First-principles data

Formula; Space group; System; Functional; Remark; Specific surface energy [J m⁻²]
platinum silicide Pt2Si3; #194; (0001)-oriented surface, 18.0 Å film; DFT (PBE); doubtful: it includes the strain energy of another functional's geometry; 1.12
zirconium titanium vanadium nitride Zr2Ti2VN5; #44; (010)-oriented surface, 4.4 Å film; DFT (PBEsol); -; 1.42